{"compound": "a-Si3N4 with 4.3 NH2/nm² and 4.3 NH/nm²", "system": "reaction [C2H3O2]* + HfCl4 → Cl* + [C2H3O2]HfCl3 at a full inhibitor layer of acetic acid (bound by AcOH + NH2* → C2H3O2* + NH3; 4.3 per nm²), 1.16 nm² cell, gas at 10 Pa", "method": "transition-state theory on rev-vdW-DF2//r²SCAN+rVV10", "remark": "not checked against measurements; its edge-sharing tetrahedra may be unusually reactive; one patch of a glass that a learned potential made; the slab has a lower form; with estimated vibrations", "log10 of the rate constant from the adsorbed state in s⁻¹ at 250 °C": -13.2}
{"compound": "bare TiN(100)", "system": "reaction Ru(EtCp)(dmpd) → Ru(EtCp)* + dmpd* (Ru(EtCp)(dmpd) = (2,4-dimethylpentadienyl)(ethylcyclopentadienyl)ruthenium) at a full inhibitor layer of butanethiol (bound by BuSH → C4H9S* + ½ H2; 5.6 per nm²), less one molecule per cell,, 1.78 nm² cell, gas at 10 Pa", "method": "transition-state theory on optB88-vdW//r²SCAN+rVV10", "remark": "not checked against measurements; from a constrained structure, not a true saddle; its electronic state is in doubt; the inhibitors move aside, over an unknown barrier; the reference layer relaxed to a lower form; with estimated vibrations", "log10 of the rate constant from the adsorbed state in s⁻¹ at 250 °C": -68.6}
{"compound": "a-SiO2 (4.1 OH/nm²)", "system": "reaction MoOF4 → MoOF3* + F* (opening one of the surface's Si-O bonds), 1.45 nm² cell, gas at 10 Pa", "method": "transition-state theory on rev-vdW-DF2//r²SCAN+rVV10", "remark": "this method missed its lab check on sticking probabilities; one patch of a glass that a learned potential made; the slab has a lower form; with estimated vibrations", "log10 of the rate constant from the adsorbed state in s⁻¹ at 250 °C": 5.4}
{"compound": "bare W(110)", "system": "reaction Hf(OtBu)4 → Hf(OtBu)3* + OtBu* (Hf(OtBu)4 = tetrakis(tert-butoxo)hafnium) at a full inhibitor layer of pyridine (bound by pyridine → C5H4N* + ½ H2; 4.7 per nm²), 1.48 nm² cell, gas at 10 Pa", "method": "transition-state theory on optB88-vdW//r²SCAN+rVV10", "remark": "not checked against measurements; a structure isn't fully relaxed; from a constrained structure, not a true saddle; the inhibitors move aside, over an unknown barrier; with estimated vibrations", "log10 of the rate constant from the adsorbed state in s⁻¹ at 250 °C": -43.4}
{"compound": "amorphous Al2O3 with 7.2 OH per nm²", "system": "reaction [C4H12NSi]* + Mo(cht)(CO)3 → [C4H12NSi]Mo(cht)(CO)2* + CO (Mo(cht)(CO)3 = tricarbonyl(cycloheptatriene)molybdenum) at a full inhibitor layer of bis(dimethylamino)dimethylsilane (bound by SiMe2(NMe2)2 + H* → SiC4H12N* + C2H7N; 1.8 per nm²), less one molecule per cell,, 1.11 nm² cell, gas at 10 Pa", "method": "transition-state theory on rev-vdW-DF2//r²SCAN+rVV10", "remark": "not checked against measurements; from a constrained structure, not a true saddle; one patch of a glass that a learned potential made; the constraint may raise the top; the slab has a lower form; with estimated vibrations", "log10 of the rate constant from the adsorbed state in s⁻¹ at 250 °C": -4.5}
{"compound": "clean Mo(110) surface", "system": "reaction [O]* + Mo(NMe2)4 → NMe2* + [O]Mo(NMe2)3 (Mo(NMe2)4 = tetrakis(dimethylamido)molybdenum) at a full inhibitor layer of acetic acid (bound by AcOH → C2H3O* + O* + ½ H2; 3.9 per nm²), 1.54 nm² cell, gas at 10 Pa", "method": "transition-state theory on optB88-vdW//r²SCAN+rVV10", "remark": "not checked against measurements; from a constrained structure, not a true saddle; the adsorbed precursor is ionized, so this holds only at about one per cell; the true top may be higher; with estimated vibrations", "log10 of the rate constant from the adsorbed state in s⁻¹ at 250 °C": -5.1}
{"compound": "amorphous WO3 with 4.1 OH per nm² (a model of tungsten's native oxide)", "system": "reaction O-H* + Hf(NMe2)4 → O-Hf(NMe2)3* + HNMe2 (Hf(NMe2)4 = tetrakis(dimethylamido)hafnium) at a full inhibitor layer of (dimethylamino)trimethylsilane (bound by SiMe3(NMe2) + H* → SiC3H9* + C2H7N; 2.7 per nm²), 1.46 nm² cell, gas at 10 Pa", "method": "transition-state theory on rev-vdW-DF2//r²SCAN+rVV10", "remark": "not checked against measurements; a surface atom is drawn up, over an unknown barrier; from a constrained structure, not a true saddle; one patch of a glass that a learned potential made; the true top may be higher; with estimated vibrations", "log10 of the rate constant from the adsorbed state in s⁻¹ at 250 °C": -22.0}
{"compound": "clean Ru(0001) surface", "system": "reaction Hf(NMe2)4 → Hf(NMe2)3* + NMe2* (Hf(NMe2)4 = tetrakis(dimethylamido)hafnium) at a full inhibitor layer of iodoethane (bound by EtI → C2H4* + I* + ½ H2; 2.5 per nm²), less one molecule per cell,, 1.57 nm² cell, gas at 10 Pa", "method": "transition-state theory on rev-vdW-DF2//r²SCAN+rVV10", "remark": "not checked against measurements; the inhibitors move aside, over an unknown barrier; with estimated vibrations", "log10 of the rate constant from the adsorbed state in s⁻¹ at 250 °C": 8.3}